First-principles data

rev-vdW-DF2 run on amorphous SiO2 with 4.1 Si-CH3 per nm², band of the antisymmetric deformation of CH3 bonded to Si (12 modes per cell), 1.5 nm² surface cell (remark: such values missed their lab check in r2SCAN+rVV10; one small patch, and a learned potential made the glass) finished: harmonic wavenumber (intensity-weighted mean) = 1417 cm-1
RPBE at r²SCAN's lattice run on 4H-SiC (P63mc), vanadium (V, which isn't a vacancy) on Si's site next to interstitial C, 4H polytype, charge -1, C3v symmetry, local vibrational mode: the only one, an asymmetric C-C-V stretch finished: harmonic wavenumber = 1531 cm-1
r2SCAN meta-GGA run on diamond cubic Si (Fd-3m), interstitial Si, charge -1, C2v symmetry, local vibrational mode: the only one, mainly a stretch of Si-Si finished: harmonic wavenumber = 538 cm-1, harmonic wavenumber (64-site cell, one k-point) = 552 cm-1, harmonic wavenumber (³⁰Si in place of ²⁸Si at the defect's Si) = 535 cm-1
ωB97X-D3(BJ) run on gaseous OsI3⁺, triplet, cation of: osmium triiodide finished: harmonic wavenumber (mode 1 of 6 in ascending order) = 36 cm-1, harmonic wavenumber (mode 2 of 6 in ascending order) = 59 cm-1, harmonic wavenumber (mode 3 of 6 in ascending order) = 60 cm-1, harmonic wavenumber (mode 4 of 6 in ascending order) = 218 cm-1, harmonic wavenumber (mode 5 of 6 in ascending order) = 296 cm-1, harmonic wavenumber (mode 6 of 6 in ascending order) = 296 cm-1
PBEsol at r²SCAN's lattice run on baddeleyite-type HfO2, C-for-O substitution adjacent to an In-for-Hf substitution, charge +3, at a 3-fold site of O, C1 symmetry, local vibrational mode: the 3rd highest of 3 (remark: its lab check passed, but had no case like this; the structure may be metastable in r2SCAN) finished: harmonic wavenumber = 884 cm-1
r²SCAN+rVV10 run on Ge(100)-(2×1) with 0.5 ML OH and 0.5 ML H (one of each on every dimer, OH all on one side of the row), band of the symmetric Mo-O stretch of O bonded to Mo (one mode per cell) at the reacting site after the step O-H* + MoO2Cl2 → O-MoO2Cl* + HCl, 1.3 nm² surface cell (remark: the product may have lower forms) finished: harmonic wavenumber = 998 cm-1, harmonic wavenumber with D in place of H = 998 cm-1
RPBE at r²SCAN's lattice run on α-Al2O3 (No. 167), Ge-for-Al substitution adjacent to a H interstitial, charge -1, C3 symmetry, local vibrational mode: the 2nd highest of 2, a bend or wag of H across its bonds to Ge and Al, 2-fold degenerate finished: harmonic wavenumber = 1151 cm-1
r²SCAN+rVV10 run on adsorbate-free Ru(0001), band of the Mo-F stretch of F bonded to Mo and Ru (mixed with the skeletal bend at Ru bonded to F, Mo and 9 Ru; one mode per cell) at the reacting site after the step MoF6 → MoF5* + F*, 1.0 nm² surface cell (remark: such values missed their lab check in r2SCAN+rVV10; the product may have lower forms) finished: harmonic wavenumber = 505 cm-1
HSE06 at r²SCAN's lattice run on wurtzite GaN (No. 186), S-for-N substitution adjacent to a native N interstitial, charge 0, Cs symmetry, local vibrational mode: the 2nd highest of 4 finished: harmonic wavenumber = 823 cm-1
r²SCAN+rVV10 run on β-Si3N4(0001) (NH2: 6.0 nm⁻², NH: 6.0 nm⁻²), band of the symmetric N-H stretch of hydrogen-bonded NH2 bonded to Si (one mode per cell) at the reacting site after the step N-H* + Hf(MeCp)2Me(OMe) → N-Hf(MeCp)2(OMe)* + CH4, 1.5 nm² surface cell (remark: such values missed their lab check in r2SCAN+rVV10; the product may have lower forms) finished: harmonic wavenumber = 3492 cm-1, harmonic wavenumber with D in place of H = 2525 cm-1
PBEsol at r²SCAN's lattice run on C (No. 227), substitutional Si atom adjacent to a H interstitial, charge +1, C1 symmetry, local vibrational mode: the highest of 2, an asymmetric C-H-C stretch (remark: rough, as the stretch pulls hard on its neighbours) finished: harmonic wavenumber (96-site cell, one k-point) = 2838 cm-1